Q: What does DFT (r2SCAN) give for an O atom (bonded to 2 In and 1 Ga; 3.98 Å from the defect) at interstitial H (charge +1; as a hydroxyl; nearest metals Ga at 2.4 Å, Ga at 2.6 Å, In at 2.7 Å, In at 2.8 Å and In at 2.8 Å) in a-InGaZnO₄ (remark: such values missed their lab check; a learned potential made the glass)?
A: The nuclear quadrupole coupling constant C_Q of ¹⁷O is 3.55 MHz and the asymmetry parameter η of the electric field gradient tensor is 0.40.

Task: estimate the DFT (r2SCAN) result for an O atom (bonded to 3 In and 1 Ga; 2.72 Å from the defect) at interstitial H (charge -1; as a hydroxyl; nearest metals Zn at 2.3 Å, Zn at 2.4 Å, Ga at 2.5 Å, Ga at 2.6 Å and In at 2.6 Å) in amorphous mixed oxide of indium, gallium and zinc in the atomic proportions 3:1:1 (remark: such values missed their lab check; a learned potential made the glass; it may ionize in a larger cell; metals trap two of the electrons, and in HSE06 such forms are almost never as stable as charge +1; the sign means little, as η is near 1).
Answer: nuclear quadrupole coupling constant C_Q of ¹⁷O -2.34 MHz and asymmetry parameter η of the electric field gradient tensor 0.96

Q: What does DFT (r2SCAN) give for an O atom (bonded to 3 In at 2.06 to 2.11 Å) in amorphous mixed oxide of indium, gallium and zinc in the atomic proportions 2:2:1 (quenched structure 7, no defects) (remark: such values missed their lab check; a learned potential made the glass)?
A: The nuclear quadrupole coupling constant C_Q of ¹⁷O is 4.28 MHz and the asymmetry parameter η of the electric field gradient tensor is 0.21.

Task: estimate the DFT (r2SCAN) result for an O atom (bonded to 1 In and 2 Ga; 3.43 Å from the defect) at an O vacancy (charge +2; the missing O was bonded to 2 In and 1 Ga; nearest metals In at 2.2 Å, Ga at 2.9 Å, Zn at 3.2 Å, In at 3.4 Å and Ga at 3.8 Å) in amorphous mixed oxide of indium, gallium and zinc in the atomic proportions 2:1:1 (remark: such values missed their lab check; a learned potential made the glass).
Answer: nuclear quadrupole coupling constant C_Q of ¹⁷O 5.32 MHz and asymmetry parameter η of the electric field gradient tensor 0.69

Task: estimate the DFT (r2SCAN) result for an O atom (bonded to 2 In and 2 Zn; 3.39 Å from the defect) at an O vacancy holding two H (charge 0; as two H on metals; the missing O was bonded to 2 In and 2 Zn; nearest metals In at 2.1 Å, Zn at 2.2 Å, Zn at 2.3 Å, In at 2.3 Å and Zn at 3.3 Å) in amorphous ternary oxide containing indium and zinc in a mole ratio of 2 to 1 (remark: such values missed their lab check; a learned potential made the glass).
Answer: nuclear quadrupole coupling constant C_Q of ¹⁷O 3.03 MHz and asymmetry parameter η of the electric field gradient tensor 0.10

Task: estimate the HSE06 on r2SCAN geometries result for an O atom (bonded to 1 In, 1 Ga and 1 Zn at 1.83 to 2.21 Å) (the lower in coupling of 2 such) in amorphous mixed oxide of indium, gallium and zinc in the atomic proportions 4:2:3 (quenched structure 3, no defects) (remark: such values missed their lab check; a learned potential made the glass).
Answer: nuclear quadrupole coupling constant C_Q of ¹⁷O 2.51 MHz

Q: What does LAK on r2SCAN geometries give for an O atom (bonded to 3 In and 1 Zn; 3.33 Å from the defect) at an O vacancy holding one H (charge -1; as H on metal; the missing O was bonded to 2 In and 1 Ga; nearest metals In at 1.7 Å, In at 1.8 Å, In at 2.1 Å, In at 3.0 Å and In at 3.6 Å) in amorphous mixed oxide of indium, gallium and zinc in the atomic proportions 4:1:1 (remark: such values missed their lab check; a learned potential made the glass; it may ionize in a larger cell; metals trap two of the electrons, and in HSE06 such forms are almost never as stable as charge +1)?
A: The nuclear quadrupole coupling constant C_Q of ¹⁷O is 2.75 MHz.

Task: estimate the DFT (r2SCAN) result for an O atom (bonded to 3 In; to 4 In without the defect; 3.74 Å from the defect) at an O vacancy holding one H (charge -1; as H on metal; the missing O was bonded to 2 In and 2 Ga; nearest metals Ga at 2.0 Å, In at 2.1 Å, In at 2.2 Å, Ga at 2.2 Å and In at 3.5 Å) in amorphous mixed oxide of indium, gallium and zinc in the atomic proportions 3:2:1 (remark: such values missed their lab check; a learned potential made the glass; metals trap two of the electrons, and in HSE06 such forms are almost never as stable as charge +1).
Answer: nuclear quadrupole coupling constant C_Q of ¹⁷O 4.59 MHz and asymmetry parameter η of the electric field gradient tensor 0.31

Task: estimate the HSE06 on r2SCAN geometries result for an O atom (bonded to 2 Ga and 1 Zn; 3.02 Å from the defect) at an O vacancy (charge +2; the missing O was bonded to 2 Ga and 2 Zn; nearest metals Ga at 2.2 Å, Ga at 2.4 Å, Zn at 2.5 Å, Zn at 2.7 Å and Ga at 3.0 Å) in amorphous ternary oxide containing gallium and zinc in a mole ratio of 5 to 1 (remark: such values missed their lab check; a learned potential made the glass; includes a lasting rearrangement of the glass).
Answer: nuclear quadrupole coupling constant C_Q of ¹⁷O 5.56 MHz

Q: What does HSE06 on r2SCAN geometries give for an O atom (bonded to 3 In and 1 Ga at 1.89 to 2.32 Å) in amorphous In-Ga-Zn oxide (In:Ga:Zn = 3:1:2) (defect-free, quenched sample 6) (remark: such values missed their lab check; a learned potential made the glass)?
A: The nuclear quadrupole coupling constant C_Q of ¹⁷O is 1.73 MHz.

Task: estimate the r2SCAN with semicore states result for an O atom (bonded to 1 In and 3 Zn at 1.91 to 2.18 Å) in amorphous In-Ga-Zn oxide (In:Ga:Zn = 1:1:4) (defect-free, quenched sample 3) (remark: such values missed their lab check; a learned potential made the glass).
Answer: nuclear quadrupole coupling constant C_Q of ¹⁷O 2.04 MHz

Q: What does HSE06 on r2SCAN geometries give for an O atom (bonded to 1 In and 2 Ga; 2.96 Å from the defect) at interstitial H (charge -1; as H on metal; nearest metals Ga at 1.6 Å, In at 2.5 Å, Ga at 3.0 Å, Ga at 3.2 Å and Ga at 3.5 Å) in amorphous ternary oxide containing indium and gallium in a mole ratio of 1 to 5 (remark: such values missed their lab check; a learned potential made the glass; usually not the lowest form at this charge)?
A: The nuclear quadrupole coupling constant C_Q of ¹⁷O is 4.91 MHz.